{"formula": "HfCp(NMe2)3 adsorbed on α-cristobalite SiO2(101) with 4.9 single silanols per nm²", "case": "molecular adsorption, coverage 0.61 nm⁻²", "xc": "ωB97M-V//r²SCAN+rVV10", "remark": "the same calculation in r2SCAN+rVV10 missed its lab check", "adsorption energy (negative if bound) [eV]": -1.12}